Calculated properties

At the r²SCAN shifted to the HSE06 gap level, monoclinic Na<sub>2</sub>Tl<sub>2</sub>PdO<sub>6</sub> (C2/m, no. 12) shows an onset of direct absorption at 1 per μm of 3.36 eV, a calculated onset above band gap of 0.61 eV, an onset of direct absorption at 10 per μm of 3.62 eV, a direct absorption at 589 nm of 0.00 per μm and an efficiency of an ideal solar cell 0.5 μm thick by direct absorption of 1.7 %.

At the r²SCAN shifted to the HSE06 gap level, LaInO3 (P21/m) shows an onset of direct absorption at 1 per μm of 4.25 eV, a calculated onset above band gap of 0.42 eV, an onset of direct absorption at 10 per μm of 4.88 eV, a direct absorption at 589 nm of 0.00 per μm and an efficiency of an ideal solar cell 0.5 μm thick by direct absorption of 0.0 %.

At the r²SCAN shifted to the HSE06 gap level, ZnPu2F8 (C2/m) shows an onset of direct absorption at 1 per μm of 3.83 eV, a calculated onset above band gap of 0.11 eV, an onset of direct absorption at 10 per μm of 7.10 eV, a direct absorption at 589 nm of 0.00 per μm and an efficiency of an ideal solar cell 0.5 μm thick by direct absorption of 0.2 %.

At the r²SCAN+rVV10 shifted to the HSE06 gap level, monoclinic C<sub>10</sub>H<sub>10</sub>N<sub>4</sub>O (Cc, no. 9) shows an onset of direct absorption at 1 per μm of 3.58 eV, a calculated onset above band gap of 0.30 eV, an onset of direct absorption at 10 per μm of 3.69 eV, a direct absorption at 589 nm of 0.00 per μm and an efficiency of an ideal solar cell 0.5 μm thick by direct absorption of 1.3 %.

According to r²SCAN shifted to the HSE06 gap, orthorhombic ZnGa<sub>2</sub>O<sub>4</sub> (Imma, no. 74) has an onset of direct absorption at 1 per μm of 4.42 eV, a calculated onset above band gap of 1.05 eV, an onset of direct absorption at 10 per μm of 5.08 eV, a direct absorption at 589 nm of 0.00 per μm and an efficiency of an ideal solar cell 0.5 μm thick by direct absorption of 0.1 %.

According to r²SCAN+rVV10 shifted to the HSE06 gap, triclinic C<sub>9</sub>H<sub>12</sub>N<sub>4</sub>S (P-1, no. 2) has an onset of direct absorption at 1 per μm of 3.22 eV, a calculated onset above band gap of 0.03 eV, an onset of direct absorption at 10 per μm of 3.41 eV, a direct absorption at 589 nm of 0.00 per μm and an efficiency of an ideal solar cell 0.5 μm thick by direct absorption of 2.5 %.

According to r²SCAN shifted to the HSE06 gap, monoclinic MgV<sub>2</sub>O<sub>6</sub> (C2/c, no. 15) has an onset of direct absorption at 1 per μm of 4.58 eV, a calculated onset above band gap of 0.13 eV, an onset of direct absorption at 10 per μm of 4.72 eV, a direct absorption at 589 nm of 0.00 per μm and an efficiency of an ideal solar cell 0.5 μm thick by direct absorption of 0.0 %.

At the r²SCAN shifted to the HSE06 gap level, tetragonal PbCuF<sub>4</sub> (I4/mcm, no. 140) shows an onset of direct absorption at 1 per μm of 4.26 eV, a calculated onset above band gap of 0.11 eV, an onset of direct absorption at 10 per μm of 4.41 eV, a direct absorption at 589 nm of 0.00 per μm and an efficiency of an ideal solar cell 0.5 μm thick by direct absorption of 0.0 %.